DFT results

According to harmonic transition-state theory on optB88-vdW//rev-vdW-DF2, the reaction SiHOC(CH3)(CHC(CH3)(O))* → acac* + SiH* on Ru(10-11) (acac: acetylacetonate) (remark: the same calculation in rev-vdW-DF2 missed its lab check on barriers) has a log10 of the forward rate constant in s⁻¹ (200 °C) of 8.6, a log10 of the forward rate constant in s⁻¹ (300 °C) of 9.4, a log10 of the forward rate constant in s⁻¹ (400 °C) of 9.9 and a log10 of the backward rate constant in s⁻¹ (300 °C, per site at unit coverages) of 2.3.